Simulation summary

- bare Cu(111), reaction Rh(acac)3 → Rh(acac)2* + acac* (Rh(acac)3 = tris(acetylacetonato)rhodium), 1.48 nm² cell: RPBE//r2SCAN+rVV10 (remark: r2SCAN+rVV10 missed its lab check on barriers) ETS − E(separated reactants) 3.52 eV